First-principles data

According to r²SCAN+rVV10, a F-43m SiC (110)/I4/mmm Ca4As2O (001) junction has a work of separation W_sep of 1.84 J/m^2, a shortest interatomic distance across the interface of 2.34 angstrom and an interfacial dipole of 2.51 eV.